PBEsol ΔSCF on r2SCAN+rVV10 geometries gives a surface Zr atom (bonded to 6 O, and to F of the adsorbate; 1.3 Å below the adsorbate-free surface's top heavy atom) beside reacted SiMe3F (split into C3H9Si (on O) and F (on Zr)) on clean monoclinic ZrO2(-111) surface (coverage 0.75 per nm²) (remark: its lab check passed, but had no case like this; its calibration, in a metal, may not carry over; other products may be lower; less sure for a transition metal in a compound) an EB(Zr 3d5/2) (adsorbate-free surface E_vac = 0, calibrated to one experimental line) of 186.54 eV.
PBEsol ΔSCF on r2SCAN+rVV10 geometries predicts that a Zr atom (in C6H18N3Zr; bonded to 3 N, and to 4 O of the surface) of the adsorbed product of the step O-H* + Zr(NMe2)4 → O-Zr(NMe2)3* + HNMe2 on hydroxylated (010) face of beta-Ga2O3 bearing 5.8 terminal and 5.8 bridging OH groups per square nanometer (coverage 0.73 per nm²) (remark: its lab check passed, but had no case like this; its calibration, in a metal, may not carry over; the product may have lower forms; less sure for a transition metal in a compound) has an EB(Zr 3d5/2) (adsorbate-free surface E_vac = 0, calibrated to one experimental line) of 185.27 eV.